| Formula | Symmetry | Case | Method | Remark | Result | experiment |
|---|---|---|---|---|---|---|
| ScTi2N2 | C2/m | neutral N-site vacancy (V(N)), N-rich | r²SCAN | - | formation energy E_f 4.37 eV | - |
| BaCu2BiSb | P4/nmm | - | r2SCAN+rVV10 | - | net magnetization 0.00 Bohr magnetons per atom | - |
| La3CuSiS7 | P63 | - | r2SCAN+rVV10 | - | computed energy band gap 1.99 eV | - |
| Ti6Nb17MoO36 | P1 | - | r²SCAN | - | average volume per atom 13.0 A^3/atom | - |
| Li5Fe3Ti2O10 | P-1 | - | r2SCAN+U | - | enthalpy of formation -2.37 eV atom⁻¹ | - |
| Y5ZrNbO12 | P1 | - | r²SCAN | - | bulk modulus K 161 GPa | - |
| Ti | Fm-3m | (100) face | RPBE | - | DFT-RPBE adsorption energy E_ads of H -0.72 eV; DFT-RPBE adsorption energy E_ads of S -3.57 eV; RPBE adsorption energy difference E_ads(H) − E_ads(S) 2.85 eV | - |
| Zr4AlC3 | P63/mmc | neutral C-site vacancy (V(C)) | r²SCAN | - | vacancy-induced Δμ_tot 0.00 μB | - |
| Bi4Sb2S9 | C2/c | - | HSE06 | - | computed energy band gap 1.93 eV | - |
| Gd2Co2Al | Immm | (112) face | r²SCAN | - | workfunction 3.57 eV | - |
| Dy2O2(CN2) | P-3m1 | - | r2SCAN+rVV10 | 4f levels left out | computed energy band gap 4.24 eV | - |
| DyRu2B | Pnma | - | r²SCAN | - | bulk modulus K 172 GPa | - |
| SrPdCd4 | Cmcm | - | r²SCAN | - | net magnetization 0.00 Bohr magnetons per atom | - |
| Co13Ir2 | P-1 | interstitial H | r²SCAN | - | binding energy of a single interstitial H atom -0.34 eV; effective volume of one added hydrogen atom 2.2 Å3; H-induced change in net cell magnetic moment (one atom added) -0.21 μB; drop in the cell's total magnetization with one H atom added 0.21 μB | - |
| Nb4GaC3 | P63/mmc | neutral C-site vacancy (V(C)), C-rich | r²SCAN | - | formation energy E_f 0.64 eV | - |
| Cu2ZnSnTeSe3 | Cm | - | r²SCAN | - | enthalpy of formation -0.41 eV atom⁻¹ | - |
| perovskite LuGaO3 | Pnma | - | HSE06 | - | computed energy band gap 5.74 eV | - |
| Pb4TiO10 | P-1 | (112) surface | r²SCAN | - | ionization energy 7.26 eV | - |
| Sc2Ta3Ge4 | P21/c | (100) face | r²SCAN | on (100), O next to Sc, H to Ge and Sc | ΔE‡_diss(H2O*, r²SCAN) 0.16 eV; r2SCAN transition-state energy for H2O dissociation -1.106 eV; E_ads(dissociated H2O, adjacent fragments, r2SCAN) -2.35 eV | - |
| Zn2CoTeO6 | C2/c | - | r2SCAN+U | - | theoretical density 6.08 g/cm³; E_hull (compound itself excluded from the hull) 15 meV atom⁻¹ | - |
| NaLa12Ag3Ge4S28 | P3 | (10-11) face | r²SCAN | may be polar | surface energy 0.74 J/m2 | - |
| A15 Mo3Pt | - | (100) face | r2SCAN+rVV10 | - | surface energy 3.26 J/m2 | - |
| Pt3Cu4Zn | Immm | - | r²SCAN | - | net magnetization 0.00 Bohr magnetons per atom | - |
| orthorhombic GeS | Pnma | - | r2SCAN+rVV10 | - | theoretical density 4.12 g/cm³; E_hull (compound itself excluded from the hull) 20 meV atom⁻¹; cohesive energy per atom 3.85 eV atom⁻¹ | density 4.24 g/cm³ (orthorhombic), cohesive energy 715 kJ/mol (heats of formation) |
| La4Y11S22 | C2/m | - | r2SCAN+rVV10, with faces that a learned potential relaxed and DFT didn't | - | formation energy of a 5 nm nanoparticle from MLIP-relaxed slabs (no DFT relaxation) -2.299 eV atom⁻¹ | - |
| Cu2ZnIn2S5 | Cm | - | r²SCAN | - | average volume per atom 20.9 A^3/atom | - |
| CuHg2GaSe4 | I-4 | - | r²SCAN | - | average volume per atom 25.4 A^3/atom | - |
| Li8BiSb2 | Immm | - | r2SCAN+rVV10 | - | average volume per atom 19.1 A^3/atom | - |
| SiPN3 | Cc | - | HSE06 | - | average volume per atom 11.2 A^3/atom | - |
| BeZnGe2As4 | I-42m | interstitial Br | a hydrogen-like model (on r2SCAN's band mass) | a hydrogen-like estimate | donor transition level below the conduction band minimum 0.01 eV; distance of the deepest charge transition level from the closer band edge 0.01 eV | - |
| Hf3Si | Cmcm | no spin | r²SCAN | - | theoretical density 11.73 g/cm³; cohesive energy per atom 6.45 eV atom⁻¹; N(E_F) 0.707 per eV per atom | - |
| HgZn3Se4 | Pmn21 | - | r²SCAN | - | rigidity modulus 24 GPa; E 65 GPa | - |